First-principles data

HSE run on gallium(III) nitride (GaN), antisite nitrogen on the gallium sublattice (N(Ga)), charge -2, spin 1, about C1 symmetry, nucleus: Ga with 4 N at 1.91 to 1.95 Å, 4.51 Å from the atom with the most spin (remark: the state is in doubt; the ground state is unsure) finished: nuclear quadrupole coupling constant (NQCC) of gallium-69 = 8.18 MHz, asymmetry parameter of the electric-field-gradient (EFG) tensor = 0.50, spin density integrated over the atom's Voronoi cell = 0.003 electrons, net s-electron spin within the atom's projector augmented-wave sphere = 0.001 electrons, integrated p spin density inside the atomic PAW sphere = 0.002 electrons, atomic d spin population ρd (PAW sphere) = 0.001 electrons
r2SCAN on HSE06 geometries run on β-gallium(III) oxide [No. 12], indium substitutional on gallium complexed with a lithium substitutional on gallium (In(Ga)–Li(Ga)), charge -1, spin 1/2, on the Ga site with 4 O at a mean 1.84 Å and the Ga site with 6 O at a mean 2.00 Å, about C1 symmetry, nucleus: Ga with 6 O at 1.92 to 2.07 Å, 1.98 Å from the atom with the most spin (remark: the sign means little, as η is near 1) finished: nuclear quadrupole coupling constant (NQCC) of gallium-69 = -5.45 MHz